DFT results

[PBEsol] VBaAsO₆ (P3̄1c): relative energy E_rel (reference: P312 ordering) = -0.133 meV atom⁻¹, reciprocal of the direction-averaged inverse hole effective mass = 1.405 mₑ
[r²SCAN+rVV10] CsCaBiBr6 (P-31m) (remark: doubtful: it includes the strain energy of another functional's geometry): relative energy E_rel (reference: P312 ordering) = 66.74 meV atom⁻¹
[r2SCAN] CuBaO₆I (P3̄1m) (remark: doubtful): relative energy E_rel (reference: P312 ordering) = 409.0 meV atom⁻¹